Task: estimate the hybrid DFT (HSE06) result for a neutral Te interstitial in Cu6NbWTe8 in P-4m2 (32-atom cell, from the pure elements) (remark: doubtful: it includes the strain energy of another functional's geometry).
Answer: defect formation enthalpy ΔHf 2.2 eV

Task: estimate the DFT (PBEsol) result for V₆CoRh in Pm3̄, No. 200.
Answer: bulk modulus K 233 GPa

Task: estimate the DFT (PBEsol) result for the (111) surface of Cr₂Pt₆B in Fm3̄m, No. 225 (film thickness 18.4 Å).
Answer: work function 5.6 eV

Task: estimate the PBEsol0 result for ThP₂S₆ in P4₂/m, No. 84 (remark: doubtful: the step to a band edge, which was taken from another method's bands, may not hold here).
Answer: calculated largest energy gap near the Fermi level 4.332 eV and calculated energy of the lowest unoccupied state relative to the highest occupied state 4.332 eV

Q: What does DFT (r2SCAN) give for the (112̄0) surface of Pb₃Sn₂Se₅ in R3̄m, No. 166 (film thickness 8.5 Å)?
A: The VBM depth below vacuum is 4.6 eV.

Task: estimate the DFT (PBEsol) result for a sodium atom occupying a strontium lattice site in SrAuIn₂Ge in I4mm, No. 107 (site fraction 1/5).
Answer: cell parameter a 4.499 Å, lattice constant c 11.84 Å, mean dopant-site bond length (CN = 16) 3.561 Å and volumetric strain based on volume per atom -0.477 %

Task: estimate the hybrid DFT (HSE06) result for Pt substituting for Co (next to 4 Co, 4 Ru and 4 Ta) in Ta2Ru3Co3 in P4mm (1 in 12).
Answer: substitution energy E_sub -1.9 eV

Task: estimate the TPSS result for the (010) surface of IrSbP in P2₁/c, No. 14 (film thickness 6.2 Å).
Answer: calculated smallest valence-to-conduction band gap at the same k-point 0.643 eV

Q: What does DFT (r2SCAN) give for MgPd₂As in Pnma, No. 62?
A: The V/N is 17 Å3/atom.

Q: What does DFT (PBEsol) give for CoIrAl₂O₈ in Immm, No. 71 (remark: doubtful)?
A: The arithmetic mean of the Voigt and Reuss shear moduli is 115.4 GPa, the Young's modulus (Voigt–Reuss–Hill average) is 296.5 GPa, the maximum zone-centre phonon frequency ω_max of the modelled cell is 833.3 cm-1, the alloy formation enthalpy from the Cmmm parent compounds IrAlO₄ and CoAlO₄ is -42.35 meV atom⁻¹, the Poisson's ratio νH in the Hill approximation is 0.285 and the aggregate compressional wave velocity VP is 7.716 km s⁻¹.

Q: What does DFT (PBEsol) give for ordered Sn₀.₅Ge₀.₅Te₀.₅S₁.₅ in P1, No. 1?
A: The directionally averaged hole effective mass (harmonic mean) is 0.675 mₑ and the alloy formation enthalpy from the I4̄ parent compounds SnGeS₄ and SnGeTe₄ is 11.22 meV atom⁻¹.

Task: estimate the HISS+SOC result for a free-standing 2D crystal of PbBi₂S₄ in R3̄m, No. 166 (thickness 1 layer).
Answer: electron affinity χ 5.8 eV